First-principles data

According to MEAM (force field), a (101̄0)-oriented C14 Laves phase NbFe₂ surface (film thickness 4.1 Å) has a surface energy γ of 2.22 J m⁻².

At the DFT (r2SCAN) level, a (112̄0)-oriented CdHgZnSe₃ surface (space group No. 156) (film thickness 10.5 Å) (remark: doubtful: it includes the strain energy of another functional's geometry) shows a surface energy γ of 0.26 J m⁻².

At the DFT (PBEsol) level, a (101̄0)-oriented TiReSi surface (space group No. 189) (film thickness 19.5 Å) shows a surface energy γ of 3.04 J m⁻².

According to PBE+D3, a (110)-oriented tetragonal AgInSe₂ surface (film thickness 8.6 Å) (remark: doubtful: it includes the strain energy of another functional's geometry) has a surface energy γ of 0.51 J m⁻².

According to DFT (PBEsol), a (0001)-oriented TaNb₂Ru₉ surface (space group No. 164) (film thickness 20.0 Å) has a surface energy γ of 2.59 J m⁻².

According to vdW-DF-cx, the (110) surface of CoN (space group F-43m) (4.5 Å film) (remark: doubtful: it includes the strain energy of another functional's geometry) has a surface energy γ of 1.69 J m⁻².

At the r2SCAN+D3(BJ) level, a (010)-oriented VNbO₄ surface (space group No. 14) (film thickness 4.7 Å) (remark: doubtful: it includes the strain energy of another functional's geometry) shows a surface energy γ of 1.25 J m⁻².

According to DFT (PBEsol), a (010)-oriented CaSn surface (space group No. 63) (film thickness 5.6 Å) (remark: doubtful: it includes the strain energy of another functional's geometry) has a surface energy γ of 0.46 J m⁻².

At the DFT (PBEsol) level, a (100)-oriented AuCu₂Sn surface (space group No. 40) (film thickness 8.7 Å) shows a surface energy γ of 0.98 J m⁻².

According to PET-OMAD-S (machine-learned potential), a (100)-oriented Ni₃Sn surface (space group No. 59) (film thickness 6.3 Å) has a surface energy γ of 1.56 J m⁻².

At the DFT (r2SCAN) level, a (010)-oriented RuVO₄ surface (space group No. 65) (film thickness 13.1 Å) (remark: doubtful: it includes the strain energy of another functional's geometry) shows a surface energy γ of 0.67 J m⁻².

According to PET-MAD-S 1.6 (machine-learned potential), the (010) surface of Sc2Pt3Si2 (space group Pbam) (4.4 Å film) has a surface energy γ of 1.82 J m⁻².

At the PET-MAD-S 1.6 (machine-learned potential) level, a (110)-oriented zinc blende InSb surface (space group No. 216) (film thickness 11.5 Å) shows a surface energy γ of 0.47 J m⁻².

At the PET-MAD-S 1.6 (machine-learned potential) level, a (101)-oriented RuNiSi₄ surface (space group No. 123) (film thickness 6.4 Å) shows a surface energy γ of 1.22 J m⁻².

At the DFT (PBEsol) level, a (110)-oriented InBi surface (space group No. 216) (film thickness 11.8 Å) shows a surface energy γ of 0.34 J m⁻².

At the DFT (r2SCAN) level, a (100)-oriented NbNiAl₂ surface (space group No. 119) (film thickness 3.8 Å) (remark: doubtful: it includes the strain energy of another functional's geometry) shows a surface energy γ of 1.82 J m⁻².

According to optB88-vdW, a (001)-oriented cubic ScB₁₂ surface (film thickness 7.4 Å) (remark: doubtful: it includes the strain energy of another functional's geometry) has a surface energy γ of 4.13 J m⁻².

At the DFT (PBEsol) level, a (111)-oriented L12 Ni₃Si surface (film thickness 8.0 Å) shows a surface energy γ of 2.24 J m⁻².

According to DFT (r2SCAN), a (001)-oriented LiTiO₂ surface (space group No. 141) (film thickness 4.2 Å) has a surface energy γ of 1.00 J m⁻².

According to DFT (PBEsol), a (100)-oriented TaVO₅ surface (space group No. 31) (film thickness 7.5 Å) (remark: doubtful: it includes the strain energy of another functional's geometry) has a surface energy γ of 0.51 J m⁻².

At the PBE+D4 level, a (110)-oriented CsCl surface (space group No. 221) (film thickness 14.0 Å) shows a surface energy γ of 0.23 J m⁻².

According to SevenNet-0 (machine-learned potential), a (010)-oriented PdNiSi₂ surface (space group No. 31) (film thickness 10.7 Å) has a surface energy γ of 1.14 J m⁻².

At the revPBE level, a (100)-oriented Cd₃SSe₂ surface (space group No. 119) (film thickness 8.6 Å) (remark: doubtful: it includes the strain energy of another functional's geometry) shows a surface energy γ of 0.27 J m⁻².

According to DFT (PBE), a (001)-oriented ZnSnO₃ surface (space group No. 12) (film thickness 22.9 Å) has a surface energy γ of 0.77 J m⁻².

According to DFT (r2SCAN), a (110)-oriented Si₂N₂O surface (space group No. 36) (film thickness 9.4 Å) (remark: doubtful: it includes the strain energy of another functional's geometry) has a surface energy γ of 2.03 J m⁻².

In the lab, ZrO2 (monoclinic, P21/c) shows a mean surface energy of 3.4 J/m² (surface enthalpy, anhydrous surface, averaged over facets, calorimetry on nanoparticles). According to DFT (PBEsol), a (010)-oriented m-ZrO₂ surface (film thickness 5.2 Å) has a surface energy γ of 2.42 J m⁻².

At the DFT (PBEsol) level, the (11-20) surface of Ba2PCl (space group R-3m) (6.9 Å film) shows a surface energy γ of 0.68 J m⁻².

At the PET-OMat-S (machine-learned potential) level, a (112̄0)-oriented PtSeTe surface (space group No. 156) (film thickness 9.8 Å) shows a surface energy γ of 0.77 J m⁻².

According to DFT (PBE), the (010) surface of HfZrO4 (space group Pmmn) (7.1 Å film) (remark: doubtful: it includes the strain energy of another functional's geometry) has a surface energy γ of 0.94 J m⁻².

As measured, Sn (I41/amd) has a mean surface energy of 0.685 J/m² (in Sn vapour, wire stretching). At the PET-MAD-S 1.6 (machine-learned potential) level, the (110) facet of white tin (Sn) (film thickness 4.2 Å) shows a surface energy γ of 0.47 J m⁻².

According to DFT (PBE), a (110)-oriented L10 NiZn surface (film thickness 9.6 Å) has a surface energy γ of 1.59 J m⁻².

According to DFT (PBE), a (112̄0)-oriented TlBiS₂ surface (space group No. 166) (film thickness 8.2 Å) (remark: doubtful: it includes the strain energy of another functional's geometry) has a surface energy γ of 0.22 J m⁻².